DFT results

PdFe3F8 [P1] by PBE+U → length of lattice vector a 5.249 angstrom, unit-cell edge length b 5.252 angstrom, lattice parameter c 5.258 angstrom